{"compound": "antiparallel-stacked bilayer PtSe2 (AbC CbA)", "system": "biaxial strain of -2%, stacking sequence read from the bottom up, capital letters denote anions", "method": "r2SCAN+rVV10", "remark": "not checked against measurements", "total energy relative to the AbC AcB stacking [meV per unit cell]": 93.90, "vdW gap d_vdW (atomic plane to atomic plane) [Å]": 3.861}
{"compound": "antiparallel-stacked bilayer HfS2 (AbC CbA)", "system": "biaxial strain of -2%, stacking sequence read from the bottom up, capital letters denote anions", "method": "rev-vdW-DF2", "remark": "not checked against measurements; sensitive to the choice of valence shells", "total energy relative to the AbC AcB stacking [meV per unit cell]": 58.61, "vdW gap d_vdW (atomic plane to atomic plane) [Å]": 3.466}
{"compound": "single-layer SnS2 capped with an oppositely oriented PtSe2 monolayer in the AbC BaC arrangement", "system": "bottom-up stacking notation, uppercase anions, strained into a commensurate 1×1 cell", "method": "LDA", "remark": "not checked against measurements; rough, as the gap is nearly or fully closed", "total energy relative to the AbC AcB stacking [meV per unit cell]": 15.26, "vdW gap d_vdW (atomic plane to atomic plane) [Å]": 2.756, "electrostatic potential step Δφ across the slab (vacuum above minus below) [mV]": -159.0, "interlayer shear mode frequency in the rigid-layer approximation [cm-1]": 19.7, "layer-breathing phonon frequency with the layers treated as rigid [cm-1]": 28.6}
{"compound": "antiparallel 2L SnSe2 at the AbC AcB → AbC BaC sliding midpoint", "system": "biaxial strain of -2%, stacking sequence read from the bottom up, capital letters denote anions", "method": "rev-vdW-DF2", "remark": "not checked against measurements; sensitive to the choice of valence shells", "total energy relative to the AbC AcB stacking [meV per unit cell]": 21.55, "vdW gap d_vdW (atomic plane to atomic plane) [Å]": 3.117}
{"compound": "an antiparallel bilayer of PtS2 in AbC CbA stacking", "system": "at +2% biaxial strain, sites lettered from the bottom, anions in capitals", "method": "rev-vdW-DF2", "remark": "not checked against measurements; sensitive to the choice of valence shells", "total energy relative to the AbC AcB stacking [meV per unit cell]": 120.87, "vdW gap d_vdW (atomic plane to atomic plane) [Å]": 3.647}
{"compound": "antiparallel 2L ZrSe2 at the AbC AcB → AbC BaC sliding midpoint", "system": "biaxial strain of -2%, stacking sequence read from the bottom up, capital letters denote anions", "method": "r2SCAN+rVV10", "remark": "not checked against measurements", "total energy relative to the AbC AcB stacking [meV per unit cell]": 12.59, "vdW gap d_vdW (atomic plane to atomic plane) [Å]": 3.240}